Calculated properties

formula; system; method; remark; piezoelectric strain coefficient d33,f of a clamped thin film, normal to the film plane [pm/V]
wurtzite AlN alloyed with Ca and Zr at 16.7% and 16.7% of the cation sites, respectively; (0001) film, equibiaxial strain 0%, one SQS realization (Al32Ca8Zr8N48), single polarization domain; r2SCAN+rVV10; this method missed its lab check; 8.17